Calculated properties

In-Zn-O in the amorphous phase (In:Zn at. ratio 1:5), O atom (neighbours Zn at 1.90 Å (which has 3 O), Zn at 1.92 Å (4 O), Zn at 2.01 Å (4 O), Zn at 2.04 Å (4 O); 2.4 Å from the defect) at an O vacancy (charge +2; the missing O was bonded to 4 Zn; nearest metals Zn at 1.9 Å, Zn at 2.3 Å, Zn at 2.3 Å, Zn at 2.6 Å and Zn at 3.1 Å), broadening width 1 eV, energies corrected to reproduce the experimental peak in ZnO by LAK with a full core hole on r2SCAN geometries (remark: such values missed their lab check; a learned potential made the glass) -> onset of the O K-edge absorption (where the cross-section reaches 0.25 Mb) 531.62 eV, centroid of the O K-edge absorption (over 528 to 548 eV) 538.88 eV, peak energy of the O K-edge absorption (1st of 3 peaks) 535.0 eV, peak energy of the O K-edge absorption (2nd of 3 peaks) 540.5 eV, peak energy of the O K-edge absorption (3rd of 3 peaks) 542.9 eV
Hf(NEtMe)4 adsorbed on Si(100)-(2×1), with one F on each dimer atom, associative (non-dissociative) adsorption at 0.42 nm⁻² by r2SCAN+rVV10 (remark: not checked against measurements; partly dissociated, with a bond stretched by over 18%; at best metastable, as a reacted form is lower in r2SCAN+rVV10) -> adsorption energy (negative if bound) -1.23 eV
F-covered bixbyite In2O3(111) with 3.4 F atoms per nm², ligand transfer F* + SnCl4 → Cl* + SnFCl3, which hands Cl to a top In atom (originally bonded to 3 O and 3 F), surface unit cell of 1.78 nm² by RPBE//r2SCAN+rVV10 (remark: r2SCAN+rVV10 missed its lab check on barriers; a higher saddle may lie on the way; the barrier may be largely the molecule's release from another site) -> transition-state energy (relative to the separated reactants) 1.17 eV, reverse barrier (from the adsorbed products) 0.97 eV
Pca2₁ Hf0.25Zr0.75O2 with 12.5% Sc on cation sites, compensated by vacancies on 3.12% of O sites, no applied stress, random alloy modelled by one Zr21Hf7Sc4O62 SQS, single-domain, axis convention: 1 the longest axis, 3 parallel to P on the fluorite-referenced branch by HSE06 (remark: not checked against measurements; the polar phase is strongly distorted) -> piezoelectric constant d31 0.9 pm/V, piezoelectric constant d32 -3.6 pm/V, piezoelectric constant d15 -0.5 pm/V, piezoelectric constant d24 9.2 pm/V
c-BN, Ni_B center, charge +1, spin 1, about Cs symmetry, nucleus: B with 4 N at 1.53 to 1.57 Å, 2.61 Å from the atom with the most spin, mean of 2 alike by PBEsol on HSE06 geometries -> isotropic ¹¹B hyperfine coupling a -1.39 MHz, axial ¹¹B hyperfine coupling b (A∥ = a + 2b) 1.28 MHz, quadrupole coupling eQVzz/h of ¹¹B -0.22 MHz, net spin on the atom (in its Voronoi cell) 0.007 electrons
amorphous multicomponent oxide with In, Ga and Zn cations in a mole ratio of 1:2:1, 19 O atoms (those within 4 Å of the defect) at an O vacancy with one H 3.5 Å away (charge -1; as H on metal; the missing O was bonded to 1 In and 2 Ga; the metals nearest to the vacant site are In at 1.5 Å, Ga at 1.7 Å, In at 2.6 Å, Ga at 2.9 Å and Ga at 3.2 Å) by r²SCAN (remark: not checked against measurements; a learned potential made the glass; metals trap two of the electrons, and in HSE06 such forms are almost never as stable as charge +1; without the cell's charged background, about 0.2 eV higher per unit of positive charge) -> mean initial-state O 1s binding-energy shift (relative to the same atoms without the defect) -0.27 eV
monoclinic ZrO2 [P21/c], F on O's site next to Si on Zr's site, charge 0, spin 1/2, on the O site with 4 Zr at a mean 2.21 Å, about C1 symmetry, nucleus: O with 3 Zr at 2.07 to 2.15 Å, 2.85 Å from the atom with the most spin by r2SCAN on HSE06 geometries (remark: this charge is never the stable one) -> quadrupole coupling eQVzz/h of ¹⁷O -1.04 MHz, net spin on the atom (in its Voronoi cell) 0.033 electrons
polar orthorhombic (Pca21) Hf0.5Zr0.5O2 with Ce on 12.5% of the cation sites, (111) film at 0% biaxial strain, one quasi-random Hf14Zr14Ce4O64 cell, uniform polarization reversal through the tetragonal structure by LDA (remark: the same calculation in r2SCAN+rVV10 missed its lab check; real films switch at far lower fields) -> intrinsic coercive field from the path's steepest slope (forward) 8.9 MV/cm, intrinsic coercive field from the path's steepest slope (backward) 8.4 MV/cm